Calculations on a neutral Y-on-Pd antisite in Y3Pd3Ag2 (P63/mcm) (32-atom cell) with r²SCAN yield a DOS near EF (about ±0.4 eV) of 0.593 states/eV per atom. Calculations on a neutral H interstitial in Pd12In3Sb (P4/mmm) (32-atom cell) with rev-vdW-DF2 yield a DOS near EF (about ±0.4 eV) of 0.590 states/eV per atom. Calculations on the V_Cu× defect (next to 6 Al and 3 Y) in YCuAl (No. 189) (27-atom cell) with PBEsol yield a DOS near EF (about ±0.4 eV) of 0.581 states/eV per atom. Calculations on the Hf_Ca defect in CaMgSb (No. 139) (1 in 18) with r2SCAN+SOC yield a DOS near EF (about ±0.4 eV) of 0.212 states/eV per atom. With OFR2, we obtain for the P_Se defect (4-fold site) in Bi₅Se₈ (No. 216) (12.5% P) (remark: doubtful: the average over energy may be far from the value at the Fermi level itself, and can even change the other way) a DOS near EF (about ±0.4 eV) of 0.470 states/eV per atom. Calculations on the Cᵢ× defect in Cu₃Sn (No. 139) (32-atom cell) with SOGGA yield a DOS near EF (about ±0.4 eV) of 0.310 states/eV per atom. Calculations on Zr₄GaC₂ (No. 63) with r2SCAN+SOC yield a DOS near EF (about ±0.4 eV) of 0.469 states/eV per atom. With HISS, we obtain for WFe₄Zn (No. 216) a DOS near EF (about ±0.4 eV) of 0.366 states/eV per atom, a spin polarization near EF of 4.68 % and a largest single-site spin moment (m_max) of 2.831 Bohr magnetons. Calculations on Cr₂AlC (No. 166) with LDA yield a DOS near EF (about ±0.4 eV) of 0.960 states/eV per atom, a spin polarization near EF of -8.42 % and a largest single-site spin moment (m_max) of 0.529 Bohr magnetons. With r²SCAN, we obtain for Pd substituting for Sn in NiAs-type SnCu (P63/mmc) (25% Pd) a DOS near EF (about ±0.4 eV) of 0.425 states/eV per atom. With r²SCAN, we obtain for MnCo₂Ru₃ (No. 38) a DOS near EF (about ±0.4 eV) of 1.091 states/eV per atom. Calculations on the Laᵢ× defect in La₃SeS₂ (No. 164) (24-atom cell) with PBEsol yield a DOS near EF (about ±0.4 eV) of 0.527 states/eV per atom. Calculations on Ti2MoNi (P4/mmm) with r²SCAN yield a DOS near EF (about ±0.4 eV) of 0.870 states/eV per atom. Calculations on 3R-LiTiS₂ with PBEsol yield a DOS near EF (about ±0.4 eV) of 0.499 states/eV per atom. Calculations on the V_Mg× defect (site 1 of 3) in Mg₆CrNiO₈ (No. 123) (32-atom cell) with r²SCAN yield a DOS near EF (about ±0.4 eV) of 0.034 states/eV per atom, a spin polarization near EF of 99.55 %, a total magnetization of the cell of 10 Bohr magnetons and a largest single-site spin moment (m_max) of 2.646 Bohr magnetons. Calculations on the V_Zr× defect in ZrNiInSe₃ (No. 63) (36-atom cell) with PBEsol yield a DOS near EF (about ±0.4 eV) of 0.585 states/eV per atom. With HSE06, we obtain for Ir₂Rh₃NiPt (No. 2) a DOS near EF (about ±0.4 eV) of 0.876 states/eV per atom and a mixing energy relative to Ir₂Rh₃Pt₂ and Ir₂Rh₃Ni₂ in the C2/m structure of -5.423 meV per atom. Calculations on MgZrCo₄ (No. 216) with HSE06 yield a DOS near EF (about ±0.4 eV) of 0.399 states/eV per atom, a spin polarization near EF of -6.27 % and a largest single-site spin moment (m_max) of 1.899 Bohr magnetons. With PBEsol, we obtain for CaPt2In (P63/mmc) a DOS near EF (about ±0.4 eV) of 0.408 states/eV per atom. Calculations on SrPd2InSi (P4/nmm) with r²SCAN yield a DOS near EF (about ±0.4 eV) of 0.508 states/eV per atom. With r2SCAN+rVV10, we obtain for the Rh_W× defect in ordered W₀.₅Mo₀.₅RhCo₂ (No. 38) (32-atom cell) a DOS near EF (about ±0.4 eV) of 0.723 states/eV per atom, a spin polarization near EF of -7.51 %, a total magnetization of the cell of 18.8 Bohr magnetons and a largest single-site spin moment (m_max) of 1.550 Bohr magnetons. Calculations on the F_N defect (site 1 of 5) in Ta₅WCN₅ (No. 6) (1 in 10) with r²SCAN yield a DOS near EF (about ±0.4 eV) of 0.273 states/eV per atom. With r²SCAN, we obtain for Zr2Sn (Pnma) a DOS near EF (about ±0.4 eV) of 0.809 states/eV per atom. With r2SCAN+rVV10, we obtain for the Cu_Ni defect in IrNi (No. 166) (1 in 16) a DOS near EF (about ±0.4 eV) of 1.303 states/eV per atom. Calculations on the V_Fe× defect in Hf₂Fe₃Sn (No. 194) (36-atom cell) with r2SCAN+rVV10 yield a DOS near EF (about ±0.4 eV) of 0.628 states/eV per atom, a spin polarization near EF of -16.97 % and a largest single-site spin moment (m_max) of 2.579 Bohr magnetons. With r2SCAN+D3(BJ), we obtain for Ti₃Ga (No. 223) a DOS near EF (about ±0.4 eV) of 1.222 states/eV per atom. With MS-B86bl, we obtain for the Bi_Fe defect (13-fold site) in ε-Fe₅Al₈ (1 in 10) a DOS near EF (about ±0.4 eV) of 0.491 states/eV per atom, a spin polarization near EF of -26.35 %, a total magnetization of the cell of 14.94 Bohr magnetons and a largest single-site spin moment (m_max) of 2.163 Bohr magnetons. With r2SCAN+rVV10, we obtain for the Mo_Ta× defect (site 2 of 2) in ZrTa₂MoS₈ (No. 25) (24-atom cell) (remark: doubtful) a DOS near EF (about ±0.4 eV) of 0.267 states/eV per atom and a total magnetization of the cell of 2.017 Bohr magnetons. With HSE12, we obtain for the Co_Ti defect (15-fold site) in D88 Ti₅Si₃ (1 in 20) a DOS near EF (about ±0.4 eV) of 0.372 states/eV per atom. Calculations on Mn2Co4AlGe (R-3m) with r²SCAN yield a DOS near EF (about ±0.4 eV) of 0.511 states/eV per atom, a spin polarization near EF of 40.74 % and a largest single-site spin moment (m_max) of 3.075 Bohr magnetons. Calculations on the Pt_W defect in D019 WIr₃ (1 in 6) with LDA yield a DOS near EF (about ±0.4 eV) of 0.704 states/eV per atom. With r²SCAN, we obtain for Ni3Ge4 (C2/m) a DOS near EF (about ±0.4 eV) of 0.355 states/eV per atom.